We ran OFR2 on CTiW (Cm, no. 8) and found that its electronic DOS in a window of about ±0.2 eV centered on the Fermi energy is 0.398 states/eV per atom.